DFT (PBEsol) predicts that SnHfZn2O6 (space group R3, No. 146) (under 8 GPa) has a lowest optical-branch frequency at the BZ center (negative for an imaginary mode) of 104.5 cm-1, an average high-frequency dielectric constant of 4.600, an orientationally averaged refractive index in the long-wavelength limit of 2.145 and a Δn (ne − no) of -0.045.

DFT-LDA gives Mo2SSe2Te (space group P3m1, No. 156) a lowest optical-branch frequency at the BZ center (negative for an imaginary mode) of 28.21 cm-1.

SevenNet-l3i5 (machine-learned potential) predicts that ZnCdMg2Se4 (space group P4/mmm, No. 123) has a lowest optical-branch frequency at the BZ center (negative for an imaginary mode) of -81.69 cm-1.

DFT (PBEsol) gives RuO2 (space group P42/mnm) (+1% uniaxial strain along [001], other dimensions held) a lowest optical-branch frequency at the BZ center (negative for an imaginary mode) of 187.2 cm-1.

PET-OMat-S (machine-learned potential) gives W3Ta2CN4 (space group P3m1, No. 156) a lowest optical-branch frequency at the BZ center (negative for an imaginary mode) of 65.08 cm-1.

SevenNet-l3i5 (machine-learned potential) gives Co6FeCrSi8 (space group R3, No. 146) a lowest optical-branch frequency at the BZ center (negative for an imaginary mode) of 131.4 cm-1.

DFT (PBEsol) predicts that Ga2InP2As (space group P3m1, No. 156) (under 2 GPa) has a lowest optical-branch frequency at the BZ center (negative for an imaginary mode) of 42.56 cm-1.

DFT (PBEsol) predicts that ZrO2 (space group P42/nmc) (at 3 GPa) has a lowest optical-branch frequency at the BZ center (negative for an imaginary mode) of 138.3 cm-1, an average high-frequency dielectric constant of 5.613, an orientationally averaged refractive index in the long-wavelength limit of 2.369 and a Δn (ne − no) of -0.114. Experiment gives ZrO2 (phase not stated) at ambient pressure a size of the birefringence of 0.07. Experiment gives ZrO2 (tetragonal, P42/nmc) a refractive index of 2.05 (film, visible region, approximate). Experiment gives ZrO2 (tetragonal, P42/nmc) at ambient pressure an electronic permittivity of 4.9 (average over directions).

DFT (PBE) gives zinc-blende GaN ((001) biaxial strain, ε = -0.75%) a lowest optical-branch frequency at the BZ center (negative for an imaginary mode) of 520.7 cm-1, an average high-frequency dielectric constant of 6.101 and an orientationally averaged refractive index in the long-wavelength limit of 2.470. Experimentally, unstrained GaN (cubic, F-43m) has a refractive index of 2.312 (extrapolated to infinite wavelength). Experimentally, unstrained GaN (zinc blende, F-43m) has an electronic permittivity of 5.35 (single crystal, 300 K).

r2SCAN meta-GGA gives hexagonal close-packed Re (under 15 GPa) a lowest optical-branch frequency at the BZ center (negative for an imaginary mode) of 81.88 cm-1.

PET-OMat-S (machine-learned potential) predicts that MnTaC2 (space group Amm2) has a lowest optical-branch frequency at the BZ center (negative for an imaginary mode) of -78.16 cm-1.

MACE-MPA-0 (machine-learned potential) gives ordered Cd0.5Mg0.5Cl2 (space group I-4, No. 82) (remark: doubtful: it relaxed to a cell whose proportions differ from the given one's by over 8%) a lowest optical-branch frequency at the BZ center (negative for an imaginary mode) of 46.05 cm-1.

DFT (PBEsol) gives TiO2-II (space group Pbcn, No. 60) (uniaxial strain ∥ [001]: -1.5%, transverse dimensions constant) a lowest optical-branch frequency at the BZ center (negative for an imaginary mode) of 153.3 cm-1.

PET-OMAD-S (machine-learned potential) predicts that NiAs-type BiNi (+1% uniaxial strain parallel to [0001]) has a lowest optical-branch frequency at the BZ center (negative for an imaginary mode) of 95.20 cm-1.

DFT (PBEsol) gives ScYN2 (space group P4/mmm, No. 123) a lowest optical-branch frequency at the BZ center (negative for an imaginary mode) of -140.6 cm-1.

PET-OMAD-S (machine-learned potential) gives Zn3Hg3S5Te (space group P3m1, No. 156) a lowest optical-branch frequency at the BZ center (negative for an imaginary mode) of 20.58 cm-1.

PET-OMAD-S (machine-learned potential) predicts that Al3Sc2YN6 (space group P3m1, No. 156) has a lowest optical-branch frequency at the BZ center (negative for an imaginary mode) of 93.67 cm-1.

DFT (PBEsol) gives Zn2CdMgO4 (space group P3m1, No. 156) a lowest optical-branch frequency at the BZ center (negative for an imaginary mode) of 47.16 cm-1.

DFT-LDA gives antifluorite Na2O (-2.4% uniaxial strain parallel to [111]) a lowest optical-branch frequency at the BZ center (negative for an imaginary mode) of 254.7 cm-1, an average high-frequency dielectric constant of 3.119 and an orientationally averaged refractive index in the long-wavelength limit of 1.766.

DFT (PBEsol) predicts that calcite-type ScBO3 has a lowest optical-branch frequency at the BZ center (negative for an imaginary mode) of 174.2 cm-1.

MACE-MPA-0 (machine-learned potential) gives PbHf2SiO8 (space group I-4m2, No. 119) a lowest optical-branch frequency at the BZ center (negative for an imaginary mode) of -45.15 cm-1.

PET-OMAD-S (machine-learned potential) predicts that AlScYN3 (space group I4mm, No. 107) has a lowest optical-branch frequency at the BZ center (negative for an imaginary mode) of -202.0 cm-1.

SevenNet-l3i5 (machine-learned potential) predicts that Sn2MgCd3O8 (space group Pm, No. 6) has a lowest optical-branch frequency at the BZ center (negative for an imaginary mode) of 71.46 cm-1.

PET-OMat-S (machine-learned potential) gives TiNb2N3 (space group P2/m, No. 10) a lowest optical-branch frequency at the BZ center (negative for an imaginary mode) of -174.9 cm-1.

AM05 gives Sc2O2Se (space group I4/mmm) a lowest optical-branch frequency at the BZ center (negative for an imaginary mode) of 28.80 cm-1.

DFT (PBE) gives hexagonal-diamond Ge (space group P63/mmc) (-2.25% uniaxial strain along [11-20]) a lowest optical-branch frequency at the BZ center (negative for an imaginary mode) of 50.79 cm-1.

rigid-ion Morse (force field) predicts that ilmenite-type SnZnO3 (space group R-3, No. 148) ((0001) biaxial strain, ε = +1.5%) has a lowest optical-branch frequency at the BZ center (negative for an imaginary mode) of 117.8 cm-1.

PBE+D3(BJ) gives ordered InSe0.5S0.5 (space group P63mc, No. 186) a lowest optical-branch frequency at the BZ center (negative for an imaginary mode) of 19.75 cm-1.

MACE-MPA-0 (machine-learned potential) predicts that Sn2SrCaO6 (space group P4/mmm, No. 123) has a lowest optical-branch frequency at the BZ center (negative for an imaginary mode) of -198.1 cm-1.

SevenNet-0 (machine-learned potential) predicts that HfSiC2 (space group P63mc) has a lowest optical-branch frequency at the BZ center (negative for an imaginary mode) of 53.35 cm-1.

PET-OMat-S (machine-learned potential) predicts that Ni3CoB2 (space group Fmm2, No. 42) has a lowest optical-branch frequency at the BZ center (negative for an imaginary mode) of 132.6 cm-1.

DFT (PBEsol) predicts that SiGe (space group P3m1) (at 3 GPa) has a lowest optical-branch frequency at the BZ center (negative for an imaginary mode) of 59.16 cm-1.